DFT results

| formula | symmetry | case | method | remark | result |
|---|---|---|---|---|---|
| TaVNb₂S₈ (tantalum vanadium niobium sulfide) | - | freestanding sheet | DFT (PBEsol) | doubtful | DOS spin polarization near EF 29.67 % |
| Sc₅YN₆ (scandium yttrium nitride) | P2/m | - | DFT (PBEsol) | - | ρ_calc 4.715 g/cm3; mean nearest-neighbour (NN) spacing 2.237 angstrom; lattice parameter along the a axis 5.559 angstrom; b-axis lattice constant 3.208 angstrom; lattice parameter c 7.855 angstrom; cell angle beta (conventional cell) 90.02 deg |